## rhombohedral TaAcRa2O6 in R-3, rhombohedral
HSE06 results
V/N: 17.2 Å³/atom